Simulation summary

| formula | space group | theory | result |
|---|---|---|---|
| MgHgS₂ | R3̄m, rhombohedral | vdW-DF-C09 | volume 23.5 Å³/atom |
| Ba₃Sn₂S₇ | I4/mmm, tetragonal | PET-OMat-S (machine-learned potential) | formation energy -1.19 eV/atom |